Task: estimate the ωB97X-D3(BJ) result for gaseous SbOCl3⁺ (doublet, cation of: trichlorooxoantimony).
Answer: antimony–oxygen distance 1.924 Å, distance from the antimony centre to a ligand chlorine atom 2.217 Å, smallest angle between two Sb–Cl bonds at the same Sb atom 110 deg, largest chlorine–antimony–chlorine bond angle 112 deg, smallest Cl–Sb–O valence angle 104 deg and widest angle at antimony between Sb–Cl and Sb–O bonds 109 deg